DFT results

Formula & System & Method & Remark & Minimum Cl-Zn distance between adsorbate Cl and surface Zn [Å] & Minimum Al-F distance between adsorbate Al and surface F [Å] & Largest change in Al-Cl bond length on adsorption [Å] \\
\hline
AlMe2Cl adsorbed on fluorinated wurtzite ZnO(10-10), with 11.9 F per nm² & adsorbed as the whole molecule, 0.75 per square nanometre & r²SCAN+rVV10 & the surface is metastable, as it has a lower form; at best metastable, as a reacted form is lower in r2SCAN+rVV10; a bond of the surface opens & 2.39 & 1.77 & 0.325 \\